CCSD(T)//ωB97X-D3(BJ) predicts that vapor-phase N2H4 addition to MoO2I2 producing MoO(NH2NH)(OH)I2 (remark: not checked against measurements) has a H(products) − H(reactants) at 298 K of -40.7 kJ/mol.
optB88-vdW//PBE0-D3(BJ) gives the gas-phase reaction cyclo[C(CH3)(SiI3)CHCHCHCH] → cyclo[C(CH2)CHCHCHCH] + SiHI3 (remark: not checked against measurements) a 298 K enthalpy of reaction of 121.6 kJ/mol.
PW6B95-D3(BJ)//ωB97X-D3(BJ) gives the gas-phase oxidative addition Ir(C2H4)Cp + NH3 → IrH(C2H4)(NH2)Cp (remark: the same calculation in ωB97M-V missed its lab check on transition metals' reaction enthalpies) a H(products) − H(reactants) at 298 K of -61.7 kJ/mol.
PBE0-D3(BJ) predicts that the gas-phase reaction Ir(hfac)(cod) + H2 → IrH(cod) + Hhfac (cod: 1,5-cyclooctadiene, hfac: hexafluoroacetylacetonato) (remark: not checked against measurements) has a molar enthalpy of reaction, Δ_rH_m, at 298 K of 197.4 kJ/mol and a ΔS_rxn at 298 K and 1 bar of 91 J/(mol K).
r2SCAN-D4//PBE0-D3(BJ) gives the gas-phase reaction V(NEtMe)4 + HF → VF(NEtMe)3 + HNEtMe (remark: not checked against measurements) a molar enthalpy of reaction, Δ_rH_m, at 298 K of -85.1 kJ/mol.
PW6B95-D3(BJ)//ωB97X-D3(BJ) predicts that the gas-phase reaction of Ru(CO)3 with H2O giving the oxidative-addition product RuH(OH)(CO)3 (remark: the same calculation in ωB97M-V missed its lab check on transition metals' reaction enthalpies) has a H(products) − H(reactants) at 298 K of -103.1 kJ/mol.
CCSD(T)//ωB97X-D3(BJ) gives the gas-phase silylation Ni(CH2CHCH2)Cp + SiH4 → Ni(CH2CHCH2)(SiH3) + CpH (remark: not checked against measurements; a large T1 diagnostic) a H(products) − H(reactants) at 298 K of 209.6 kJ/mol.
r2SCAN-D4//PBE0-D3(BJ) gives the gas-phase reaction SnMe3(NEt2) → SnMe3(NHEt) + C2H4 (remark: not checked against measurements) a molar enthalpy of reaction, Δ_rH_m, at 298 K of 80.1 kJ/mol.
ωB97M-V//PBE0-D3(BJ) predicts that the gas-phase reaction Al(OiPr)3 + H2O → Al(OH)(OiPr)2 + iPrOH (remark: not checked against measurements) has a molar enthalpy of reaction, Δ_rH_m, at 298 K of 2.3 kJ/mol, a Gibbs free energy of reaction at 298 K and 1 bar of -11 kJ/mol, a Gibbs free energy of reaction at 500 K and 1 bar of -23 kJ/mol and a Gibbs free energy of reaction at 700 K and 1 bar of -35 kJ/mol.
r2SCAN-D4//ωB97X-D3(BJ) predicts that the gas-phase ligand exchange NbF5 + SiH2Cl2 → NbHF4 + SiHCl2F (remark: not checked against measurements) has a H(products) − H(reactants) at 298 K of 26.2 kJ/mol.
ωB97M-V//ωB97X-D3(BJ) gives the gas-phase ligand exchange MoO2I2 + Zn(C2H5)2 → MoO2(C2H5)I + Zn(C2H5)I (remark: not checked against measurements) a H(products) − H(reactants) at 298 K of -72.1 kJ/mol, a reaction Gibbs free energy (T = 100 °C, p = 1 bar) of -74.5 kJ/mol, a reaction Gibbs free energy (T = 200 °C, p = 1 bar) of -75.3 kJ/mol, a reaction Gibbs free energy (T = 300 °C, p = 1 bar) of -76.0 kJ/mol and a reaction Gibbs free energy (T = 400 °C, p = 1 bar) of -76.8 kJ/mol.
CCSD(T)//PBE0-D3(BJ) predicts that the gas-phase reaction WO2F2 → WO2F + F has a 298 K enthalpy of reaction of 578.6 kJ/mol.
r2SCAN-D4//PBE0-D3(BJ) predicts that the gas-phase reaction Al(CH3CH(CH3)O)Cl2 → Al(CH3CHO)Cl2 + CH3 (remark: not checked against measurements) has a 298 K enthalpy of reaction of 326.2 kJ/mol.
PW6B95-D3(BJ)//ωB97X-D3(BJ) predicts that gas-phase ligand exchange between PtF6 and AlH(CH3)2 to form PtHF5 and Al(CH3)2F (remark: not checked against measurements; a species has a lower, rearranged form; strong spin-orbit coupling is left out) has a H(products) − H(reactants) at 298 K of -297.5 kJ/mol.
ωB97M-V//ωB97X-D3(BJ) predicts that the gas-phase reaction WCl5 + Si(OCH3)(OSiH3)3 → W(CH3O)Cl4 + SiCl(OSiH3)3 (second reactant: a molecular model of a methoxy group; surface modeled: silica) (remark: not checked against measurements; strong spin-orbit coupling is left out) has a H(products) − H(reactants) at 298 K of -29.9 kJ/mol, a reaction Gibbs free energy (T = 100 °C, p = 1 bar) of -36.9 kJ/mol, a reaction Gibbs free energy (T = 200 °C, p = 1 bar) of -38.8 kJ/mol, a reaction Gibbs free energy (T = 300 °C, p = 1 bar) of -40.7 kJ/mol and a reaction Gibbs free energy (T = 400 °C, p = 1 bar) of -42.7 kJ/mol.
ωB97M-V//ωB97X-D3(BJ) gives the gas-phase oxidative addition Ir(acac)(CO)2 + N2H4 → Ir(acac)(NH2)2(CO)2 (acac: acetylacetonate) (remark: this method missed its lab check on transition metals' reaction enthalpies) a H(products) − H(reactants) at 298 K of -32.0 kJ/mol, a reaction Gibbs free energy (T = 100 °C, p = 1 bar) of 25.8 kJ/mol, a reaction Gibbs free energy (T = 200 °C, p = 1 bar) of 41.2 kJ/mol, a reaction Gibbs free energy (T = 300 °C, p = 1 bar) of 56.3 kJ/mol and a reaction Gibbs free energy (T = 400 °C, p = 1 bar) of 71.0 kJ/mol.